DFT results

At the LDA level, orthorhombic Ti2ZnGa3 [No. 65] (-0.5% uniaxial strain parallel to [100]) shows a density of electronic states g(E) within roughly 0.2 eV on either side of the Fermi level of 0.457 states/eV per atom.